[PW91] SnSi2Ge3 (P2), Si-site Bi (Bi_Si) (site 1 of 3), site fraction 1/8 (remark: doubtful: it includes the strain energy of another functional's geometry): substitution energy E_sub = 0.83 eV
[DFT (r2SCAN)] ordered CdS0.8Se0.2 (R3m), (11-20) surface plane, slab thickness = 6.2 Å: IP = 6.05 eV
[DFT (r2SCAN)] ordered Hf0.5Zr0.5Fe2 (P-6m2): total magnetic moment per atom = 1.16 Bohr magnetons per atom
[r2SCAN+D3(BJ)] paraelectric antimony sulphoiodide (Pnma), neutral missing Sb atom (v_Sb), 24-atom supercell: average outward movement of the atoms coordinating the defect site = 0.118 angstrom, largest displacement magnitude among host-lattice atoms = 2.170 angstrom
[DFT-PBEsol] Al2GaB3N6 (Cm): ε_s = 10.3
[PET-OMat-S (machine-learned potential)] MnFeCo6 (Pmm2), Ru substituting for Co (site 5 of 6), 1 in 24: substitution energy E_sub = 0.23 eV
[PBE+D3(BJ)] InGaAl2N4 (Pm), neutral antisite Ga on the Al sublattice (Ga_Al) (site 1 of 2), 32 atoms per supercell, pure elements as reference (remark: doubtful: it includes the strain energy of another functional's geometry): formation energy E_f = 1.94 eV
[PET-OMat-S (machine-learned potential)] Sr3Zn4Sb4 (C2/m), neutral Sr vacancy (17-fold site), 33-atom cell, from the pure elements: formation energy E_f = 1.67 eV